First-principles data

[DFT-HSE06] diamond cubic silicon, rhodium at an interstitial site (Rh_i), most stable configuration of each charge state (remark: a charge isn't stable at this strain): charge transition level ε(+1/0) relative to the VBM at -2% biaxial strain in the (001) plane, most favorable defect orientation = -0.026 eV, charge transition level ε(+1/0) relative to the VBM at +2% biaxial strain in the (001) plane, most favorable defect orientation = -0.032 eV